First-principles data

| formula | case | functional | remark | quadrupole coupling C_Q of ¹¹⁵In [MHz] |
|---|---|---|---|---|
| a-InGaZnO4 (cooling rate 3 K/ps) | In atom (bonded to 6 O at 2.03 to 2.34 Å), quenched structure 4, no defects | LAK on r2SCAN geometries | such values missed their lab check, which had only other elements; a learned potential made the glass | -356 |